compound  system  theory  remark  result
a free-standing (100) film of 8 cation layers cut from polar orthorhombic (Pca21) Hf0.5Zr0.5O2  polar axis c, Hf and Zr in alternate planes, with 2 × (O replaced by 2 F) on each face per 26 Å² cell  r2SCAN+rVV10  not checked against measurements  interlayer separation Δz between cation planes 1 and 2 (plane 1 at the positive polar surface) 2.647 Å; interlayer separation Δz between cation planes 2 and 3 (plane 1 at the positive polar surface) 2.625 Å; interlayer separation Δz between cation planes 3 and 4 (plane 1 at the positive polar surface) 2.625 Å; interlayer separation Δz between cation planes 4 and 5 (plane 1 at the positive polar surface) 2.625 Å; interlayer separation Δz between cation planes 5 and 6 (plane 1 at the positive polar surface) 2.625 Å; interlayer separation Δz between cation planes 6 and 7 (plane 1 at the positive polar surface) 2.625 Å
a free-standing (011) film of 8 cation layers cut from monoclinic (P21/c) ZrO2  at -1.5% biaxial strain, bare  r2SCAN+rVV10  not checked against measurements  out-of-plane distance between metal-ion layers 1 and 2, numbered from each free surface and averaged over the two 1.447 Å; out-of-plane distance between metal-ion layers 2 and 3, numbered from each free surface and averaged over the two 2.169 Å; out-of-plane distance between metal-ion layers 3 and 4, numbered from each free surface and averaged over the two 1.593 Å; out-of-plane distance between metal-ion layers 4 and 5, numbered from each free surface and averaged over the two 2.145 Å
freestanding (112)-oriented tetragonal HfO2 (P42/nmc) thin film with a thickness of 8 cation layers  top and bottom surfaces each with 4 H2O added per 36 Å², Miller indices of the 3.6 × 3.6 × 5.2 Å cell  r2SCAN+rVV10  not checked against measurements; it may have no barrier to the lower form; only metastable  out-of-plane distance between metal-ion layers 1 and 2, numbered from each free surface and averaged over the two 1.653 Å; out-of-plane distance between metal-ion layers 2 and 3, numbered from each free surface and averaged over the two 1.960 Å; out-of-plane distance between metal-ion layers 3 and 4, numbered from each free surface and averaged over the two 1.756 Å; out-of-plane distance between metal-ion layers 4 and 5, numbered from each free surface and averaged over the two 1.872 Å
a free-standing (110) film of 14 cation layers cut from zinc blende (F-43m) ZnO  indexed on a 4.5 × 4.5 × 4.5 Å cell, bare  r2SCAN+rVV10  not checked against measurements  out-of-plane distance between metal-ion layers 1 and 2, numbered from each free surface and averaged over the two 1.330 Å; out-of-plane distance between metal-ion layers 2 and 3, numbered from each free surface and averaged over the two 1.677 Å; out-of-plane distance between metal-ion layers 3 and 4, numbered from each free surface and averaged over the two 1.579 Å; out-of-plane distance between metal-ion layers 4 and 5, numbered from each free surface and averaged over the two 1.621 Å; out-of-plane distance between metal-ion layers 5 and 6, numbered from each free surface and averaged over the two 1.601 Å; out-of-plane distance between metal-ion layers 6 and 7, numbered from each free surface and averaged over the two 1.611 Å
(100) slab in vacuum with 8 cation layers cleaved from bulk rock-salt MgO (space group Fm-3m)  2×2 surface unit cell, area 35 Å², H2O adsorbed on both sides, 2 on each  r2SCAN+rVV10  not checked against measurements  out-of-plane distance between metal-ion layers 1 and 2, numbered from each free surface and averaged over the two 2.083 Å; out-of-plane distance between metal-ion layers 2 and 3, numbered from each free surface and averaged over the two 2.096 Å; out-of-plane distance between metal-ion layers 3 and 4, numbered from each free surface and averaged over the two 2.093 Å; out-of-plane distance between metal-ion layers 4 and 5, numbered from each free surface and averaged over the two 2.092 Å
free-standing slab model of the anatase (I41/amd) TiO2 (001) surface containing 8 cation layers  zero adsorbate coverage  r2SCAN+rVV10  not checked against measurements  out-of-plane distance between metal-ion layers 1 and 2, numbered from each free surface and averaged over the two 2.318 Å; out-of-plane distance between metal-ion layers 2 and 3, numbered from each free surface and averaged over the two 2.392 Å; out-of-plane distance between metal-ion layers 3 and 4, numbered from each free surface and averaged over the two 2.377 Å; out-of-plane distance between metal-ion layers 4 and 5, numbered from each free surface and averaged over the two 2.372 Å